Calculated properties

Calculations on a C atom (in C8H25N4Sn; bonded to 3 H and N; 1.8 Å above the adsorbate-free surface's top heavy atom; one of 2 alike) of reacted Sn(NMe2)4 (turned into C8H25N4Sn (with H from the slab, on Hf and N)) on aminated monoclinic HfO2(001), with 3.8 bridging NH2 and 3.8 bridging OH per nm² (coverage 0.95 per nm²) with PBEsol ΔSCF on r2SCAN+rVV10 geometries (remark: its lab check passed, but had no case like this; the surface is metastable, as it has a lower form; other products may be lower) yield an EB(C 1s) (adsorbate-free surface E_vac = 0, calibrated to one experimental line) of 290.30 eV. With binary-encounter-Bethe (BEB) theory on G0W0 levels//ωB97X-D3(BJ), we obtain for gaseous SnMe3(CF3) (name: trimethyl(trifluoromethyl)tin) (remark: not checked against measurements) an electron-impact total ionization cross section (TICS) at 12 eV of 0.401 Å², an electron-impact total ionization cross section (TICS) at 15 eV of 1.54 Å², an electron-impact total ionization cross section (TICS) at 20 eV of 5.22 Å², an electron-impact total ionization cross section (TICS) at 30 eV of 11.1 Å², an electron-impact total ionization cross section (TICS) at 50 eV of 16.3 Å² and an electron-impact total ionization cross section (TICS) at 70 eV of 17.8 Å².